ThZn2Rb2SeS4 (space group No. 36)
functional: r²SCAN
K0: 28 GPa

NaBaGeTaO6 (space group F-43m), (211) surface
functional: r²SCAN
remark: may be polar
E_surf: 1.71 J/m²

Re5Al8 (space group I4/mmm)
functional: r²SCAN
remark: the magnetic order is undecided
net magnetization: 0.16 μ_B/atom

Ta2C (space group Cmce), (110) surface
functional: r²SCAN
E_surf: 3.15 J/m²

protoenstatite (MgSiO3)
functional: r²SCAN
modulus of rigidity: 70 GPa
Young's modulus (Y): 174 GPa
experiment: shear modulus = 63 GPa (protoenstatite, 298 K, isotropic average); MgSiO3 (phase not stated): Young's modulus = 90 GPa (ceramic)

Ca4Cs2SiAs2 (space group No. 164)
functional: r²SCAN
net magnetization: 0.00 μ_B/atom

Al3CuAs2Se2 (space group No. 115)
functional: DD-r2SCANH with spin-orbit coupling
DD-r2SCANH minimum direct gap minus fundamental gap: 0.00 eV

SnNi4Sc (110) surface (space group No. 216), no spin
functional: r²SCAN
WF: 4.19 eV

Ca4SnAs4 (space group P21)
functional: r2SCAN+rVV10
calculated Eg^dir: 0.97 eV

rock-salt SrSe (space group No. 225)
functional: r2SCAN+rVV10
density: 4.55 g/cm3
energy above the lowest-energy combination of other phases: -511 meV/atom
energy of cohesion: 4.71 eV atom⁻¹
experiment: density = 4.54 g/cm³, cohesive energy = 191 kcal/mol (298 K)

Rh2Na4As4F (space group No. 128)
functional: r2SCAN+rVV10
K0: 67 GPa

SnRu3Sc4 (space group No. 123)
functional: GGA-PBEsol
K0: 135 GPa

Bi4Si3S12 (space group I-43d)
functional: HSE
calculated energy band gap: 2.45 eV

GaTlO2 (space group No. 155)
functional: HSE
calculated Eg^dir: 3.50 eV

TeO2 (100) surface (space group No. 19)
functional: r2SCAN+rVV10
E_surf: 0.55 J/m²

Nb2O5 (space group No. 82)
functional: HSE
calculated energy band gap: 3.69 eV
experiment: Nb2O5 (phase not stated): band gap = 3.49 eV